crystal  space group  system  functional  strain energy per atom [meV/atom]  average in-plane normal stress (+ tensile, − compressive) [GPa]
ordered In0.5Ga0.25Al0.25N  P-42m  (001) biaxial strain, ε = -1%  r²SCAN  1.838  -2.151
ordered Sc0.4In0.2Al0.4N  R-3m  (0001) biaxial strain, ε = -1.2%  r²SCAN  5.495  -6.865
RuAl2  Fddd  (100) biaxial strain, ε = +0.5%  r²SCAN  0.876  2.023
Mg3Te2S  Cc  (001) biaxial strain, ε = +0.75%  LDA  0.755  0.574